compound  system  functional  remark  solution energy (taking up bixbyite Lu2O3 and giving off monoclinic HfO2) [eV per Lu]  change on doping in the vacuum-level step (face with the higher vacuum level before doping minus face with the lower vacuum level before doping) [eV]
a free-standing (100) film of 6 cation layers cut from polar orthorhombic (Pca21) Hf0.5Zr0.5O2  polar axis c, Hf and Zr in alternate planes, 1×2 cell, bare, doped with 2 Lu for Hf and 1 O vacancy per 51 Å² cell, dopants in the second cation layer at the face with the lower vacuum level before doping  LDA on r²SCAN+rVV10 geometries  not checked against measurements; the doped film is only metastable  0.283  -0.48